Calculated properties

Q: What does DFT (r2SCAN) give for Mg8PdIn2 (space group I4/mmm)?
A: The permittivity at 633 nm (ε1) is -27 and the permittivity at 633 nm (ε2) is 29.

Task: estimate the r2SCAN+rVV10 result for Sr3Al2Bi4 (space group C2/c).
Answer: hole mass (at 14° from the normal to the ab plane) 0.085 m_e and hole mass (across that direction) 0.47 m_e